Computed values

GGA-PBE gives marcasite-type CoTe2 a magnetic moment of 0.13 μB per atom. r²SCAN+U predicts that GaCr(BO3)2 (R-3) has a magnetic moment of 0.30 μB per atom. r²SCAN+rVV10 predicts that ErAuSb (F-43m) (remark: 4f moments left out) has a magnetic moment of 0.00 μB per atom. r²SCAN predicts that Ti4Al3C2 (P3m1) (remark: the magnetic order is undecided) has a magnetic moment of 0.04 μB per atom.